Crystal & Symmetry & System & measured & Functional & Remark & Result \\
\hline
CsVS2O8 & P-3 & neutral H interstitial, 36-atom cell, from the pure elements & - & DFT-PBEsol & - & formation energy 0.61 eV \\
CaPS$_{3}$ & C2/m, No. 12 & - & - & rev-vdW-DF2 & - & onset of strong absorption (10 per μm) 3.566 eV; reflectance at 589 nm 19.42 %; refractive index at 589 nm 2.576; extinction coefficient at 589 nm 0.000; refractive index at 193 nm 2.052; extinction coefficient at 193 nm 1.454 \\
rock-salt GaN & Fm-3m & (110) surface, 7.5 Å film & GaN (P63mc): ionisation energy = 7.5 eV (p-type; sum of electron affinity and band gap) & DFT-HSE06 & - & ionization potential 5.05 eV \\
BaPbRu$_{2}$O$_{6}$ & P3m1, No. 156 & - & - & SG4 & doubtful: the cell and its end members may not have kept one structure & energy of mixing from BaRuO3 and PbRuO3 in the P63mc structure 5.648 meV/atom \\
SrBiO$_{2}$Cl(0 1 0) slab & P2$_{1}$/m, No. 11 & 8.4 Å slab & - & DFT-HSE06 & - & surface energy 0.46 J/m2 \\
HgFeC$_{4}$N$_{4}$S$_{4}$ & I$\bar{4}$, No. 82 & Se atom occupying a S lattice site (Se$_\text{S}$), substitution level 1/8 & - & PBEsol+DMFT & - & largest lasting moment of a d shell in the paramagnet 3.646 μB; largest instantaneous moment of a d shell 3.709 μB \\
ScZrSnC & P$\bar{6}$m2, No. 187 & - & - & r2SCAN+D3(BJ)-ATM & - & density of states within about 0.2 eV of the Fermi level 0.328 states/eV per atom \\
Ti2RhSi2 & C2/m & (100) surface, 8.6 Å film & - & DFT (LDA) & - & density of states within about 0.2 eV of the Fermi level 0.774 states/eV per atom \\
TaSn3S4Se4 & Pm & sheet, 1 layer & - & r2SCAN+D3(BJ) & doubtful & density of states within about 0.2 eV of the Fermi level 0.227 states/eV per atom \\
NbW2Mo & Fm-3m & Ta substituting for Nb, 6.25% Ta & - & MS-B86bl & - & density of states within about 0.4 eV of the Fermi level 0.518 states/eV per atom \\
Y4C2Te & R-3m & - & - & DFT-PBEsol & without LO-TO splitting & highest zone-center phonon 403 cm-1 \\
TiHfCN & Pmm2 & - & - & rev-vdW-DF2 & - & density of states within about 0.4 eV of the Fermi level 0.283 states/eV per atom \\
La$_{9}$Al$_{3}$O$_{2}$ & P$\bar{3}$m1, No. 164 & F atom occupying an O lattice site (F$_\text{O}$), substitution level 1/4 & - & SevenNet-0 (machine-learned potential) & - & substitution energy 0.92 eV \\
In3GaN4 & P-4m2 & neutral In vacancy (site 2 of 2), 32-atom cell & - & DFT-PBEsol & doubtful: the moment doesn't fit the electron count, so bands are partly filled on this k-mesh & net spin moment of the cell 1.8 μB; largest spin moment on one atom 0.384 μB \\
Pd$_{8}$Si$_{2}$S(1 1 0) slab & C2/m, No. 12 & 3.8 Å slab & - & TM & - & density of states within about 0.2 eV of the Fermi level 0.496 states/eV per atom \\
Hf$_{5}$Si$_{3}$ & P6$_{3}$/mcm, No. 193 & W atom occupying a Si lattice site (W$_\text{Si}$), substitution level 1/12 & - & HSEsol & - & density of states within about 0.4 eV of the Fermi level 0.413 states/eV per atom \\
Ir$_{2}$PtNiAl$_{4}$ & P4mm, No. 99 & Zn atom occupying an Ir lattice site (Zn$_\text{Ir}$) (8-fold site), substitution level 1/8 & - & DFT-HSE06 & - & density of states within about 0.4 eV of the Fermi level 0.226 states/eV per atom \\
C11b Cr$_{2}$Al & - & vanadium atom occupying an Al lattice site, substitution level 1/9 & - & rev-vdW-DF2 & - & density of states within about 0.4 eV of the Fermi level 0.764 states/eV per atom \\
MnFe$_{15}$ & Pm$\bar{3}$m, No. 221 & neutral missing Fe atom (v$_\text{Fe}$) (site 1 of 4), 32-atom supercell, Fe-rich conditions & - & DFT-PBEsol & - & formation energy 2.41 eV \\
Sr2PtSn6 & P-3m1 & (0001) surface, 18.0 Å film & - & DFT-PBEsol & doubtful: the cells may differ in a second way, such as a distortion that only some of them made, so their differences needn't come from the stated change & work function 4.48 eV \\
Cs$_{2}$CuAuCl$_{6}$ & I4/mmm, No. 139 & - & - & LC-ωPBE & - & median energy of the optical transitions 10.21 eV \\
Ni$_{9}$ZnGa$_{2}$ & P4/mmm, No. 123 & neutral missing Ni atom (v$_\text{Ni}$) (site 3 of 4), calculated in a cell of 48 atoms & - & DFT-r2SCAN & - & density of states within about 0.4 eV of the Fermi level 0.758 states/eV per atom; spin polarisation near the Fermi level -51.28 %; net spin moment of the cell 12.86 μB; largest spin moment on one atom 0.551 μB \\
BaCaCdSb$_{2}$ & Cmc2$_{1}$, No. 36 & neutral Sb on the Cd site (Sb$_\text{Cd}$), calculated in a cell of 30 atoms & - & r2SCAN+D3(BJ)-ATM & - & theoretical gap between filled and empty levels 0.130 eV \\
Co$_{3}$Ga$_{2}$Ge$_{2}$ & Immm, No. 71 & - & - & DFT-r2SCAN & - & volume 12.9 Å³/atom \\
Au$_{5}$Cu & - & film with its surfaces parallel to the (010) planes, thickness ≈ 8 Å, indexed as {11-20} in the underlying hexagonal cell, Li substituted for the outermost Au & - & DFT-HSE06 & - & work function 2.89 eV \\
AgSbGa$_{2}$S$_{5}$ & P3m1, No. 156 & 2D sheet, 1 ML & - & r2SCAN+D3(BJ) & doubtful: it includes the strain energy of another functional's geometry & formation energy -0.48 eV/atom \\
KSnH & P2$_{1}$/m, No. 11 & - & - & GW (G₀W₀@r2SCAN) & - & theoretical smallest direct gap 1.237 eV \\
BaCo$_{2}$Ge$_{2}$(1 0 0) slab & I4/mmm, No. 139 & 4.0 Å slab & - & DFT-HSE06 & doubtful: it includes the strain energy of another functional's geometry & surface energy 0.84 J/m2 \\
Pt$_{4}$Pd$_{5}$In$_{4}$ & P$\bar{1}$, No. 2 & Pb atom occupying an In lattice site (Pb$_\text{In}$) (site 2 of 2), substitution level 1/8 & - & DFT-r2SCAN & - & density of states within about 0.4 eV of the Fermi level 0.423 states/eV per atom \\
epsilon-FeSi-type nickel monosilicide & - & Pd atom occupying a Si lattice site (Pd$_\text{Si}$), substitution level 1/16 & - & DFT-r2SCAN & - & density of states within about 0.4 eV of the Fermi level 0.297 states/eV per atom \\
ordered Ga$_{0.25}$Al$_{0.75}$Sb$_{0.25}$P$_{0.25}$As$_{0.5}$ & Amm2, No. 38 & - & - & LC-ωPBE & - & volume 22.9 Å³/atom \\
Pd$_{4}$Si & Fdd2, No. 43 & Ga atom occupying a Si lattice site (Ga$_\text{Si}$), substitution level 1/6 & - & TM & doubtful: it includes the strain energy of another functional's geometry & substitution energy 0.52 eV \\